TlInS2-II was studied in hybrid DFT (HSE06), where its theoretical VBM–CBM gap equals 1.23 eV. In the lab, TlInS2 (C2/c) shows a band gap of 2.2 eV (indirect).
Within DFT (r2SCAN), Li2RhPb [F-43m] is found to have a magnetic moment per atom of 0.00 μB per atom.
Within DFT (r2SCAN), Na5AgBi2 [P-6m2] is found to have a formation energy of -0.41 eV atom⁻¹.
Within DFT (r2SCAN), TiBe5 [P6/mmm] is found to have a magnetic moment per atom of 0.00 μB per atom.